We ran HSE06 on NaAg3O2 (space group Ibam) and found that its calculated band gap is 1.8 eV.
When RaAu (space group Pm-3m) is calculated with r2SCAN, the calculated band gap is 0.0 eV.
Experimentally, ZnSiAs2 (I-42d) has a band gap of 1.7 eV (chalcopyrite, 298 K). We ran TASK on chalcopyrite zinc silicon arsenide and found that its calculated band gap is 1.9 eV.
When La3Al2Si2 (space group Immm) is calculated with r2SCAN, the calculated band gap is 0.0 eV.